Relaxed structures from a DFT study of these cases:
- the reaction Hf* + F* + CF3COOH(g) → Hf(CF3COO)* + HF(g) at a top Hf atom (originally bonded to 6 F; already out on the surface, 6.3 Å from its lattice site) on fluorinated monoclinic HfO2(-111), with 18.3 F per nm²
- the reaction Hf(CF3COO)* + 3 F* → Hf vacancy + HfF3(CF3COO)(g) at a top Hf atom (originally bonded to 6 F; already out on the surface, 6.3 Å from its lattice site) on fluorinated monoclinic HfO2(-111), with 18.3 F per nm²
- the reaction Hf* + 4 F* → Hf vacancy + HfF4(g) at a top Hf atom (originally bonded to 6 F; already out on the surface, 6.3 Å from its lattice site) on fluorinated monoclinic HfO2(-111), with 18.3 F per nm²
- the reaction Hf* + 4 F* + CF3COOH(g) → Hf vacancy + HfF3(CF3COO)(g) + HF(g) at a top Hf atom (originally bonded to 6 F; already out on the surface, 6.3 Å from its lattice site) on fluorinated monoclinic HfO2(-111), with 18.3 F per nm²
- a top Hf atom (originally bonded to 6 F; already out on the surface, 6.3 Å from its lattice site) carrying 1 CF3COO (the surface has 1 F fewer) on fluorinated monoclinic HfO2(-111), with 18.3 F per nm²

They can include metastable forms and reference structures, such as a clean host or a free molecule. Learned potentials proposed many of the starting structures, and made any amorphous part.

A slab (C2F50Hf36O50), relaxed in r2SCAN+rVV10 with the first 48 atoms held:
138
Lattice="11.8704 0 0 -4.9449 11.0328 0 0 0 30" pbc="T T F"
F 9.338 1.95 6.002
F 3.736 5.632 6
F -1.868 9.308 6
F 6.496 1.331 6.55
F 0.893 5.012 6.549
F 7.156 8.689 6.55
F 2.478 2.904 6.79
F 8.741 6.584 6.793
F 3.136 10.257 6.793
F -0.059 2.375 6.91
F 6.208 6.051 6.912
F 0.603 9.726 6.913
F 7.902 3.656 7.112
F 2.297 7.333 7.113
F -3.308 11.009 7.113
F 10.588 0.273 7.436
F 4.982 3.952 7.436
F -0.624 7.63 7.437
O 4.238 0.622 7.831
Hf 9.644 2.478 7.787
O -1.368 4.301 7.831
Hf 4.039 6.155 7.787
O 4.898 7.978 7.832
Hf -1.566 9.832 7.787
Hf 6.326 0.195 8.047
Hf 0.721 3.875 8.045
Hf 6.986 7.552 8.046
Hf 3.796 2.488 8.232
Hf -1.809 6.166 8.234
Hf 4.457 9.844 8.233
F 8.348 0.873 8.5
F 2.743 4.551 8.499
F -2.862 8.229 8.502
Hf 0.484 0.349 8.714
Hf 6.749 4.027 8.713
Hf 1.143 7.705 8.713
F 1.806 2.053 8.871
O 5.873 2.157 8.941
F 8.072 5.729 8.873
O 0.267 5.835 8.941
F 2.467 9.407 8.875
O 6.533 9.512 8.942
O -0.677 2.062 9.205
O 5.588 5.74 9.205
O -0.017 9.419 9.206
O 8.494 3.226 9.455
O 2.889 6.904 9.455
O -2.716 10.583 9.456
O 3.793 2.916 10.194
O -1.795 6.575 10.172
O 4.481 10.298 10.169
O 6.589 0.212 10.473
O 1 3.84 10.497
O 7.278 7.566 10.494
O 0.218 0.256 10.812
O 6.482 3.939 10.811
O 0.866 7.623 10.811
Hf 5.476 1.992 11.098
Hf -0.079 5.641 11.099
Hf 6.143 9.328 11.113
O 4.864 7.768 11.181
O 4.196 0.432 11.281
Hf -0.262 2.295 11.259
O -1.371 4.075 11.317
Hf 5.965 5.996 11.269
Hf 0.366 9.688 11.303
Hf 8.552 3.474 11.497
Hf 2.908 7.134 11.487
O -1.576 9.048 11.547
Hf -2.679 10.85 11.52
O 9.656 1.681 11.585
O 4.043 5.357 11.552
Hf 8.368 0.107 11.721
Hf -2.844 7.48 11.718
Hf 2.749 3.796 11.82
O 8.031 5.529 11.981
O 2.398 9.246 11.975
O 1.759 1.835 12.073
O 1.664 5.585 12.242
O 7.224 1.899 12.286
O -3.962 9.266 12.347
O -1.159 6.535 12.63
O 4.473 2.866 12.721
O 5.077 10.151 12.661
F -0.243 2.478 13.339
O 5.988 6.316 13.336
O 0.438 10.017 13.38
O 3.388 7.539 13.487
O 8.73 3.633 13.592
O -2.279 10.915 13.649
O 8.034 0.039 13.933
O -3.214 7.314 13.862
O 2.35 3.62 13.981
Hf 7.727 5.356 14.03
F 0.862 7.436 14.041
Hf 2.169 9.151 14.067
O 0.207 0.009 14.245
Hf 1.452 1.632 14.264
F -0.009 4.957 14.281
Hf 7.689 2.105 14.45
O 6.425 3.794 14.458
F 6.249 8.669 14.542
Hf -3.53 9.32 14.541
Hf -1.159 6.799 14.595
F 5.648 1.337 14.701
Hf 4.49 3.336 14.7
Hf 5.212 10.734 14.673
Hf 4.771 7.068 14.828
F 9.715 1.634 14.924
O 3.981 5.252 14.917
O -1.487 8.735 15.019
Hf 1.821 5.414 15.07
Hf -0.692 10.611 15.129
F 3.339 1.69 15.315
F 3.938 9.148 15.292
F 9.368 5.474 15.384
F 6.75 6.141 15.703
F 1.144 9.622 15.738
F 2.684 7.129 15.825
F 0.671 2.255 15.87
F -2.803 10.627 15.973
F 0.161 6.421 16.133
F 7.611 2.19 16.358
F 7.861 8.336 16.44
F 5.725 10.465 16.497
F 2.005 4.448 16.656
O 5.026 3.476 16.814
F 5.145 7.523 16.821
F 4.51 0.042 16.946
Hf 6.968 6.955 17.719
C 5.637 3.933 17.792
O 5.984 5.135 17.983
F 8.665 6.167 17.956
F 5.769 1.72 18.662
C 5.993 2.982 18.964
F 7.276 3.144 19.293
F 6.646 7.884 19.31
F 5.237 3.324 20.019
